{"compound": "single Ru atom adsorbed on a pseudomorphic Pd single layer on Ru(0001)", "method": "RPBE", "remark": "not checked against measurements; the added element's arrangement is assumed", "minimum activation energy for surface diffusion by hopping [eV]": 0.113}
{"compound": "oxygen vacancy in amorphous InGaZnO4 (cooling rate 270 K/ps)", "system": "168-atom supercell, sample 5", "method": "DD-PBE0", "remark": "a learned potential made the glass; not checked against measurements; corrected for the glass's own relaxation; a lower path may be missing", "long-range Em from the lowest-energy site in the +2 charge state [eV]": 0.97}